Task: estimate the DFT-HSE06 result for La₂NaO₆Ru in No. 12 (remark: not the ground state).
Answer: mean distance from the Na site to its 6 nearest neighbours 2.274 Å